Calculated properties

* LiHfCoGe [F-43m], on the lattice of LiHfIrGe: PBEsol bulk modulus 83 GPa
* Cu3Ag2Co2 [Cm]: PBEsol computed band gap 0.0 eV